With GGA-PBEsol, we obtain for a supported Ag_5 cluster on bare WC(0001), W-terminated (lowest form found, unreacted with the surface) (remark: the same calculation in r2SCAN+rVV10 missed its lab check; a larger cell may hold a lower, longer shape) a detachment energy of one atom to an isolated adatom of 0.24 eV.